Computed values

Task: estimate the r²SCAN result for an O atom (bonded to 2 In and 1 Ga; 3.88 Å from the defect) at interstitial H (charge +1; as a hydroxyl; nearest metals Ga at 2.3 Å, Ga at 2.5 Å, Ga at 2.6 Å, In at 2.7 Å and In at 3.5 Å) in amorphous In-Ga-Zn oxide (In:Ga:Zn = 2:2:1) (remark: such values missed their lab check; a learned potential made the glass; includes a lasting rearrangement of the glass).
Answer: C_Q (e²qQ/h) of ¹⁷O 6.59 MHz and quadrupolar asymmetry 0.33

Q: What does r²SCAN give for an O atom (bonded to 1 Ga and 2 Zn at 1.82 to 1.96 Å) in melt-quenched amorphous InGaZnO4 (quench rate 3 K/ps) (defect-free, melt-quenched sample 7) (remark: such values missed their lab check; a learned potential made the glass)?
A: The C_Q (e²qQ/h) of ¹⁷O is 5.23 MHz and the quadrupolar asymmetry is 0.32.

Task: estimate the HSE06 on r2SCAN geometries result for an O atom (bonded to 2 In, 1 Ga and 1 Zn; to 2 In and 1 Ga without the defect; 3.43 Å from the defect) at an O vacancy (charge +2; the missing O was bonded to 3 In and 1 Zn; nearest metals In at 2.1 Å, In at 2.2 Å, Zn at 2.4 Å, In at 2.8 Å and Zn at 3.5 Å) in amorphous multicomponent oxide with In, Ga and Zn cations in a mole ratio of 1:1:2 (remark: such values missed their lab check; a learned potential made the glass; includes a lasting rearrangement of the glass).
Answer: C_Q (e²qQ/h) of ¹⁷O 3.83 MHz

Q: What does LAK on r2SCAN geometries give for an O atom (bonded to 2 In and 1 Ga; 2.72 Å from the defect) at an O vacancy holding one H (charge -1; as H on metal; the missing O was bonded to 1 In and 2 Ga; nearest metals Ga at 1.9 Å, In at 2.0 Å, Ga at 2.7 Å, Zn at 3.1 Å and Zn at 3.3 Å) in amorphous multicomponent oxide with In, Ga and Zn cations in a mole ratio of 2:1:1 (remark: such values missed their lab check; a learned potential made the glass; it may ionize in a larger cell; metals trap two of the electrons, and in HSE06 such forms are almost never as stable as charge +1)?
A: The C_Q (e²qQ/h) of ¹⁷O is -3.94 MHz.

Q: What does LAK on r2SCAN geometries give for an O atom (bonded to 2 In and 2 Zn at 2.00 to 2.21 Å) in amorphous multicomponent oxide with In, Ga and Zn cations in a mole ratio of 3:1:2 (defect-free, melt-quenched sample 5) (remark: such values missed their lab check; a learned potential made the glass)?
A: The C_Q (e²qQ/h) of ¹⁷O is 2.01 MHz.

Task: estimate the r²SCAN result for an O atom (bonded to 3 Ga; 3.70 Å from the defect) at an O vacancy (charge +2; the missing O was bonded to 3 Ga; nearest metals Ga at 2.2 Å, Ga at 2.4 Å, Ga at 2.7 Å, Ga at 3.4 Å and Ga at 3.5 Å) in amorphous Ga2O3 (remark: such values missed their lab check; a learned potential made the glass).
Answer: C_Q (e²qQ/h) of ¹⁷O 6.76 MHz and quadrupolar asymmetry 0.27

Task: estimate the HSE06 on r2SCAN geometries result for an O atom (bonded to 3 In and 1 Zn; 3.14 Å from the defect) at interstitial H (charge -1; as a hydroxyl; nearest metals In at 2.5 Å, In at 2.6 Å, In at 2.8 Å, In at 2.8 Å and Zn at 3.4 Å) in amorphous multicomponent oxide with In, Ga and Zn cations in a mole ratio of 10:1:1 (remark: such values missed their lab check; a learned potential made the glass; it may ionize in a larger cell; metals trap two of the electrons, and in HSE06 such forms are almost never as stable as charge +1).
Answer: C_Q (e²qQ/h) of ¹⁷O 2.34 MHz

Task: estimate the r2SCAN with semicore states result for an O atom (bonded to 3 In and 1 Zn at 1.96 to 2.36 Å) in amorphous multicomponent oxide with In, Ga and Zn cations in a mole ratio of 2:1:2 (defect-free, melt-quenched sample 1) (remark: such values missed their lab check; a learned potential made the glass).
Answer: C_Q (e²qQ/h) of ¹⁷O 3.20 MHz

Q: What does r²SCAN give for an O atom (bonded to 1 In, 1 Ga and 2 Zn; to 1 In, 1 Ga and 1 Zn without the defect; 2.78 Å from the defect) at an O vacancy (charge +2; the missing O was bonded to 2 In and 2 Zn; nearest metals Zn at 2.2 Å, In at 2.4 Å, In at 2.5 Å, Zn at 2.7 Å and Ga at 3.4 Å) in amorphous In-Ga-Zn oxide (In:Ga:Zn = 3:1:1) (remark: such values missed their lab check; a learned potential made the glass)?
A: The C_Q (e²qQ/h) of ¹⁷O is -2.60 MHz and the quadrupolar asymmetry is 0.70.

Q: What does LAK on r2SCAN geometries give for an O atom (neighbours Ga at 1.86 Å (which has 4 O), In at 2.09 Å (6 O), In at 2.15 Å (6 O); 3.41 Å from the defect) at an O vacancy (charge +2; the missing O was bonded to 3 In and 1 Ga; nearest metals In at 2.4 Å, In at 2.4 Å, In at 2.7 Å, Ga at 3.0 Å and Ga at 3.5 Å) in amorphous InGaO_x (In/Ga = 3/1) (remark: such values missed their lab check; a learned potential made the glass; includes a lasting rearrangement of the glass)?
A: The C_Q (e²qQ/h) of ¹⁷O is 3.23 MHz and the quadrupolar asymmetry is 0.69.

Q: What does r²SCAN give for an O atom (bonded to 2 In and 1 Zn; to 3 In and 1 Zn without the defect; 2.56 Å from the defect) at interstitial H (charge -1; as H on metal; nearest metals In at 1.8 Å, In at 2.5 Å, In at 2.9 Å, Zn at 3.3 Å and Zn at 3.5 Å) in amorphous In-Ga-Zn oxide (In:Ga:Zn = 4:1:1) (remark: such values missed their lab check; a learned potential made the glass; usually not the lowest form at this charge; includes a lasting rearrangement of the glass)?
A: The C_Q (e²qQ/h) of ¹⁷O is -3.83 MHz and the quadrupolar asymmetry is 0.87.

Q: What does r²SCAN give for an O atom (bonded to 1 Ga and 2 Zn; 3.31 Å from the defect) at interstitial H (charge -1; as H on metal; nearest metals Ga at 1.6 Å, Zn at 2.1 Å, In at 2.7 Å, Zn at 3.2 Å and Ga at 3.3 Å) in amorphous multicomponent oxide with In, Ga and Zn cations in a mole ratio of 1:3:6 (remark: such values missed their lab check; a learned potential made the glass; usually not the lowest form at this charge; includes a lasting rearrangement of the glass)?
A: The C_Q (e²qQ/h) of ¹⁷O is 3.92 MHz and the quadrupolar asymmetry is 0.89.